First-principles data

formula	space group	system	method	remark	result
Mo(110), with half a layer of O in threefold hollows (2×1)	-	Cl atom (in Cl4Ta; bonded to Ta; one of 2 alike) of reacted TaCl5 (split into Cl4Ta (on Mo and O) and Cl (on Mo)), coverage 0.89 per nm²	r²SCAN ΔSCF on r²SCAN+rVV10 geometries	not checked against measurements; other products may be lower	ΔE_B(Cl 2p3/2) + Φ(adsorbate-free surface), relative to the average over 5 Cl bonded to Ta in gaseous TaCl₅ -2.47 eV; initial-state part of the Cl 2p3/2 shift (relative to Cl bonded to Ta in gaseous TaCl5, a mean over 5 such atoms, after adding the adsorbate-free surface's work function) -0.63 eV; final-state (screening) part of the Cl 2p3/2 shift (relative to Cl bonded to Ta in gaseous TaCl5, a mean over 5 such atoms, after adding the adsorbate-free surface's work function) -1.84 eV
wurtzite GaN	P63mc	As on N's site next to Ca on Ga's site, in its lowest form at each charge	HSE06	not checked against measurements	formation energy relative to the unstrained crystal at -1.5% hydrostatic volume strain, defect charge 0 504 meV; formation energy relative to the unstrained crystal at +1.5% hydrostatic volume strain, defect charge 0 -493 meV; change in defect formation energy at -2% biaxial strain in the (001) plane for charge state 0 1411 meV; change in defect formation energy at +2% biaxial strain in the (001) plane for charge state 0 -1347 meV; formation energy at -1% strain under [100] uniaxial stress relative to the unstrained crystal, charge state 0, energetically most favourable orientation 231 meV; formation energy at +1% strain under [100] uniaxial stress relative to the unstrained crystal, charge state 0, energetically most favourable orientation -238 meV
scission of Ti(C₆H₆)₂* into Ti(C₆H₆)* and C₆H₆* on Si-terminated TiSi₂ (111) in the C54 structure, precovered with 3.9 N(CH₃)₂ per nm²	-	cell cross-section 1.82 nm^2	harmonic transition-state theory on rev-vdW-DF2	this method missed its lab check on clean surfaces' barriers; the barrier may be too high, as the path starts above the reactants' lowest state; the layer rearranges into a higher form than its reference, and a lower one may exist; the search may have missed a lower arrangement of the layer; DFT didn't follow the whole path; may be too fast, as any rise to the separated fragments isn't counted	log10(k_f/s⁻¹) at 200 °C -11.8; log10(k_f/s⁻¹) at 300 °C -7.8; log10(k_f/s⁻¹) at 400 °C -5.0; base-10 logarithm of the reaction probability per incident gas molecule at 300 °C, if not blocked by the layer -20.2
wurtzite AlN	P6₃mc	technetium substitutional on aluminum (TcAl), charge -2, spin 2, about Cs symmetry, nucleus: Al with 4 N at 1.81 to 1.92 Å, 3.27 Å from the atom with the most spin, mean of 2 alike	HSE06	-	²⁷Al nuclear quadrupole coupling constant (NQCC) -6.95 MHz; quadrupolar asymmetry parameter η_Q 0.28; Voronoi spin population of the atom 0.021 electrons; spin-up minus spin-down s occupation in the atom's PAW sphere 0.001 electrons; l = 1 component of the spin population in the atom's PAW sphere 0.002 electrons; d-orbital spin population in the atom's PAW sphere 0.004 electrons
Ni(CH3N(CH3)CH2C(CH3)O)(dmap) adsorbed on Al-terminated Ni2Al3(10-11)	-	dmap: 1-dimethylamino-2-propoxide	rev-vdW-DF2	this method missed its lab check; a bond is so stretched that an adsorbate may be little more than its pieces	reaction energy of formation from solid nickel and the gases CH₄, H₂O, NH₃ and H₂ 5.07 eV
cubic NbC	Fm3̄m	F bound to the Nb vacancy, F adjacent to 5 Nb and 7 C, with off-site displacement of host C	r2SCAN	-	shortest F-Nb interatomic distance 2.39 Å; shortest F-C interatomic distance 2.96 Å; distance from F to the nearest ideal C lattice site (vacant) 0.08 Å; off-centre distance of F from the nearest Nb vacancy site 2.3 Å
monoclinic (P21/c) ZrO2 with Zn on 3.12% of the cation sites and compensating vacancies on 1.56% of the O sites	-	clamped to the polar phase's (001) plane at -2% biaxial strain, in its own lowest orientation, one quasi-random Zr31ZnO63 cell	r2SCAN	not checked against measurements	relative energy (polar Pca2_1 film = 0) -39.3 meV per formula unit
single Zr atom adsorbed at the B step edge (triangular microfacet) of Ir(111)	-	-	transition-state theory on PBEsol with r²SCAN+rVV10's prefactor	the same calculation in r2SCAN+rVV10 missed its lab check on barriers; the prefactor is assumed, and may be tenfold off	interlayer mass-transport rate per path, exchange mechanism, downward, at 25 °C 0.12 s⁻¹; interlayer mass-transport rate per path, exchange mechanism, downward, at 100 °C 57 s⁻¹; interlayer mass-transport rate per path, exchange mechanism, downward, at 250 °C 64000 s⁻¹; interlayer mass-transport rate per path, exchange mechanism, downward, at 400 °C 3.2e+06 s⁻¹